At the r²SCAN level, V6HfGe6 (P6/mmm) shows a Bader partial charge averaged over Hf sites of 1.54 e, a Bader partial charge averaged over V sites of 0.68 e and a Bader partial charge averaged over Ge sites of -0.94 e.